tetragonal Rb2Cs2OBr2 (I4/mmm) by MACE-MPA-0 (machine-learned potential) -> energy of mixing ΔE_mix (reference states: Rb4OBr2 and Cs4OBr2, both in space group I4/mmm) -22.87 meV atom⁻¹
orthorhombic Rb3CsOBr2 (Immm) by PBEsol (remark: doubtful: the cell and its end members may not have kept one structure) -> energy of mixing ΔE_mix (reference states: Rb4OBr2 and Cs4OBr2, both in space group I4/mmm) 18.79 meV atom⁻¹